- HfZrO4 (Cmmm), interstitial O: r2SCAN with HSE06 band edges (2-/0) transition level above the valence band 2.11 eV, (2-/0) transition level below the conduction band 3.19 eV